First-principles data

an O vacancy with added H near the interface of amorphous ZrO2 on amorphous Al2O3, 1.8 Å into the amorphous ZrO2 from interface 1 by HISS (remark: one site in one model; the passivant doesn't stay bonded at the defect; its depth differs with its charge; the same calculation in HSE06 missed its lab check) -> +3/+1 trap level above the valence band edge of amorphous ZrO2 3.47 eV